First-principles data

At the PBE0-D3(BJ) level, the gas-phase reaction ZrI4 + H2S → ZrI3(SH) + HI (remark: not checked against measurements; the saddle lies below the separated products; the barrier from the reactants' complex may be much higher) shows a ΔH‡ (298 K), one step, relative to separated reactants of 48.9 kJ/mol and a ΔS‡ (298 K, 1 bar), one step, relative to separated reactants of -131 J/(mol K).
At the DD-PBE0 on HSE06 geometries level, the complex formed by F in an interstitial position and Au at a substitutional site in Si (elemental silicon) (charge +1, spin 1/2, about Cs symmetry) shows a spin population summed over all Au atoms of 0.11 electrons, a spin population summed over all F atoms of 0.01 electrons and a spin population summed over all Si atoms of 0.87 electrons.
At the LAK on r2SCAN geometries level, an O atom (bonded to 1 In and 3 Zn; 3.04 Å from the defect) at an O vacancy (charge +2; the missing O was bonded to 1 Ga and 2 Zn; nearest metals Ga at 2.5 Å, Zn at 2.8 Å, Zn at 2.9 Å, In at 3.0 Å and Ga at 3.7 Å) in amorphous InGaZnO4 of low density (4.75 g/cm³) (remark: such values missed their lab check; a learned potential made the glass) shows a C_Q (e²qQ/h) of ¹⁷O of -2.37 MHz.
At the transition-state theory on optB88-vdW//r2SCAN+rVV10 level, MoCl5 adsorbed on a full inhibitor layer of benzotriazole (bound by benzotriazole → C6H5N3*; 2.0 per nm²) on Mo(110) (clean surface) (1.54 nm² cell) (remark: not checked against measurements; the inhibitors move aside, over an unknown barrier; with estimated vibrations) shows an Arrhenius activation energy of molecular desorption at 400 °C of 3.14 eV, a log10 of the first-order rate constant for molecular desorption in s⁻¹ at 250 °C of -12.3, a log10 of the first-order rate constant for molecular desorption in s⁻¹ at 400 °C of -5.5 and a log10 of the first-order rate constant for molecular desorption in s⁻¹ at 550 °C of -1.2.